Simulation summary

r²SCAN+rVV10 gives KPb4S5 (space group I4/m) a magnetic moment of 0.00 μB/atom. r²SCAN+U+rVV10 predicts that chromium fluoride (Cr2F5) (space group C2/c, No. 15) has a magnetic moment of 0.00 μB/atom. r²SCAN+rVV10 predicts that Ga2GeTe (space group I-42d, No. 122) has a magnetic moment of 0.00 μB/atom. DFT (r2SCAN) predicts that copper chromium vanadium sulfide (CuCrVS4) (space group Imma, No. 74) has a magnetic moment of 0.58 μB/atom. DFT (r2SCAN) predicts that ZrNbAg (space group P4/nmm) has a magnetic moment of 0.00 μB/atom. r²SCAN+U gives BaMnO2I (space group Cmcm, No. 63) a magnetic moment of 0.00 μB/atom. DFT (r2SCAN) gives ZrNbC2 (space group C2/m) a magnetic moment of 0.00 μB/atom. r²SCAN+U predicts that yttrium bismuth chromium oxide (YBiCr2O8) (space group F222, No. 22) has a magnetic moment of 0.17 μB/atom. DFT (r2SCAN) predicts that Y6Se2S (space group P21/c) has a magnetic moment of 0.00 μB/atom. r²SCAN+rVV10 predicts that calcium aluminum arsenide (Ca3AlAs3) (space group Pnma, No. 62) has a magnetic moment of 0.00 μB/atom. DFT (r2SCAN) gives hafnium ruthenium boride (HfRu3B) (space group Pm-3m, No. 221) a magnetic moment of 0.00 μB/atom. DFT (r2SCAN) gives Ca2TmNbO6 (space group Imm2) (remark: 4f moments left out) a magnetic moment of 0.00 μB/atom.